{"compound": "AgIP8", "space_group": "P-1, no. 2", "method": "DFT-r2SCAN", "density [g/cm3]": 2.81, "decomposition energy ΔEd (compound minus competing phases) [meV per atom]": 26, "energy of cohesion [eV/atom]": 3.17}
{"compound": "PbSe2Sn", "space_group": "R-3m, no. 166", "method": "r2SCAN+rVV10", "density [g/cm3]": 7.20, "decomposition energy ΔEd (compound minus competing phases) [meV per atom]": 26, "energy of cohesion [eV/atom]": 3.54}
{"compound": "GaMg3N3", "space_group": "R3m, no. 160", "method": "DFT-r2SCAN", "density [g/cm3]": 3.62, "decomposition energy ΔEd (compound minus competing phases) [meV per atom]": 49, "energy of cohesion [eV/atom]": 3.99}
{"compound": "Cd3Y", "space_group": "Fm-3m, no. 225", "method": "DFT-PBEsol", "density [g/cm3]": 8.09, "total DOS at the Fermi energy [per eV per atom]": 0.33}